Computed values

PET-OMat-S (machine-learned potential) gives BaLaCu2Ge2 [P-3m1] (remark: without LO-TO splitting) a highest phonon wavenumber at q = 0 (without LO–TO splitting) of 189 cm^-1.
r²SCAN gives trigonal Ga4NP2Sb [P3m1, No. 156] (+2% [1-100] uniaxial strain, lateral dimensions fixed) (remark: without LO-TO splitting) a highest phonon wavenumber at q = 0 (without LO–TO splitting) of 597 cm^-1.
MACE-MPA-0 (machine-learned potential) gives Sr2AuSi [Amm2] (remark: without LO-TO splitting) a highest phonon wavenumber at q = 0 (without LO–TO splitting) of 224 cm^-1.
r²SCAN predicts that In3GaAs3Sb [Pm] (-1.5% uniaxial strain along [001]) (remark: doubtful: differences from other cells or methods may come from unequal k-meshes, smearings or other settings; without LO-TO splitting) has a highest phonon wavenumber at q = 0 (without LO–TO splitting) of 225 cm^-1.
MEAM (force field) gives L12 FePt3 [Pm-3m] (remark: not the ground state; without LO-TO splitting) a highest phonon wavenumber at q = 0 (without LO–TO splitting) of 214 cm^-1.
HSE06+D3(BJ) predicts that trigonal K2ThBr6 [P-31m, No. 162] (under uniaxial strain of +1% in the [11-20] direction) (remark: without LO-TO splitting) has a highest phonon wavenumber at q = 0 (without LO–TO splitting) of 181 cm^-1.
r²SCAN predicts that tetragonal LaRu2SiAs [I4mm, No. 107] (under 4 GPa pressure) (remark: without LO-TO splitting) has a highest phonon wavenumber at q = 0 (without LO–TO splitting) of 384 cm^-1.
PET-OMAD-S (machine-learned potential) predicts that tetragonal In3GaAs4 [P-4m2, No. 115] (at the lattice parameters of In3GaSb4) (remark: without LO-TO splitting) has a highest phonon wavenumber at q = 0 (without LO–TO splitting) of 191 cm^-1.
GFN1-xTB (tight binding) predicts that In3Al3NP5 [P3m1] (remark: without LO-TO splitting) has a highest phonon wavenumber at q = 0 (without LO–TO splitting) of 437 cm^-1.
PET-OMat-S+D3(BJ) (machine-learned potential) predicts that CaAgSeI [R-3m] (on the lattice of CaAgTeI) (remark: without LO-TO splitting) has a highest phonon wavenumber at q = 0 (without LO–TO splitting) of 213 cm^-1.
PET-OMat-S+D3(BJ) (machine-learned potential) predicts that hexagonal Cs2AgAuTe2 [P-6m2, No. 187] (under uniaxial strain of -0.5% in the [0001] direction) (remark: without LO-TO splitting) has a highest phonon wavenumber at q = 0 (without LO–TO splitting) of 141 cm^-1.
r²SCAN predicts that 2-MnP4 (+2% biaxial (010) strain at constant perpendicular cell length) (remark: without LO-TO splitting) has a highest phonon wavenumber at q = 0 (without LO–TO splitting) of 501 cm^-1.
PBEsol gives tetragonal Ag4SnSb [P4/mmm, No. 123] (+1.5% biaxial (110) strain at constant perpendicular cell length) (remark: without LO-TO splitting) a highest phonon wavenumber at q = 0 (without LO–TO splitting) of 135 cm^-1.
PBEsol predicts that tetragonal TiVW [P4/nmm, No. 129] (remark: without LO-TO splitting) has a highest phonon wavenumber at q = 0 (without LO–TO splitting) of 278 cm^-1.
PET-MAD-S 1.6 (machine-learned potential) gives AuAgIn3Sn [Pmm2] (at 3 GPa) (remark: without LO-TO splitting) a highest phonon wavenumber at q = 0 (without LO–TO splitting) of 158 cm^-1.
PBEsol gives orthorhombic Ca2Pt2Cd [Immm, No. 71] (remark: without LO-TO splitting) a highest phonon wavenumber at q = 0 (without LO–TO splitting) of 220 cm^-1.
HSE06+D3 predicts that orthorhombic ICl [Cmcm, No. 63] (remark: without LO-TO splitting) has a highest phonon wavenumber at q = 0 (without LO–TO splitting) of 282 cm^-1.
PBEsol gives Mo2InGaO8 [Imm2] (remark: without LO-TO splitting) a highest phonon wavenumber at q = 0 (without LO–TO splitting) of 723 cm^-1.
r²SCAN gives tetragonal KIn4I5 [I4/m, No. 87] (remark: without LO-TO splitting) a highest phonon wavenumber at q = 0 (without LO–TO splitting) of 114 cm^-1.
HSE06 predicts that tetragonal Sc2AlN3 [I4/mmm, No. 139] (under 1.5 GPa pressure) (remark: without LO-TO splitting) has a highest phonon wavenumber at q = 0 (without LO–TO splitting) of 754 cm^-1.
HSE06 predicts that monoclinic KBi2NbO6 [C2/m, No. 12] (remark: without LO-TO splitting) has a highest phonon wavenumber at q = 0 (without LO–TO splitting) of 861 cm^-1.
PET-OMat-S (machine-learned potential) gives orthorhombic Zr2TaNbGe2 [Immm, No. 71] (remark: without LO-TO splitting) a highest phonon wavenumber at q = 0 (without LO–TO splitting) of 264 cm^-1.
MACE-MPA-0 (machine-learned potential) predicts that orthorhombic GaAl3N2Sb2 [Cmm2, No. 35] (remark: without LO-TO splitting) has a highest phonon wavenumber at q = 0 (without LO–TO splitting) of 657 cm^-1.
GFN1-xTB (tight binding) gives tetragonal SiGe7 [P-4m2, No. 115] (under 4 GPa pressure) (remark: without LO-TO splitting) a highest phonon wavenumber at q = 0 (without LO–TO splitting) of 346 cm^-1.